With GGA-PBEsol, we obtain for CuCdGaO3 (P3m1) a heat of formation of -1.04 eV/atom.
Calculations on Cr3O (P-31c) (+2.4% uniaxial strain along [0001]) with GGA-PBEsol (remark: doubtful) yield an avg. transverse strain εT of -1.006 %.
With GGA-PBEsol, we obtain for AuAgSc2 (Fm-3m) (remark: without LO-TO splitting) a highest optical phonon frequency at Γ of 217 1/cm.
Calculations on ordered InSe0.25S0.75 (P1) (+1.5% biaxial strain in (001), no Poisson relaxation) with r²SCAN+D4 yield a me* of 0.30 mₑ.